First-principles data

HSE06-D3(BJ)//r2SCAN+rVV10 with a CCSD(T) cluster correction run on Si(111) with a full layer of H, one on each top Si atom, etch step (*Si)GeBr3 + H(g) → *Si• + GeHBr3(g) (H• breaking the last Ge-Si back bond, from the Ge side), 1.15 nm² surface cell (remark: not checked against measurements) finished: E_ads of the reactant prior to reaction (more negative = stronger binding) = 0.00 eV, ΔE (separated reactants → separated products) = -0.30 eV
HSE06-D3(BJ)//r2SCAN+rVV10 run on α-cristobalite SiO2(101) with a single-silanol surface concentration of 4.9 × 10¹⁴ cm⁻², reaction O-H* + SiMe3(NHSiMe3) → O-SiMe2(NHSiMe3)* + CH4 (first ligand exchange), 1.63 nm² supercell (remark: not checked against measurements) finished: E(pre-reaction complex) − E(surface) − E(gas-phase reactant) = -1.02 eV, reaction energy with reactants and products at infinite separation = -2.19 eV, energy of the adsorbed products relative to the separated reactants, prior to desorption = -2.41 eV, E_des of the gas-phase product = 0.23 eV